First-principles data

## P diffusion along the Σ3(111)[1-10] symmetric tilt GB in fcc Rh
GGA-PBEsol results
remark: the same calculation in r2SCAN missed its lab check
E(substitutional P) − E(most stable P state there): 0.00 eV
E(P_Rh + V_Rh pair) − E(most stable P state there): 1.52 eV
ΔE of the P interstitial or interstitialcy vs. the most stable P configuration there: 1.50 eV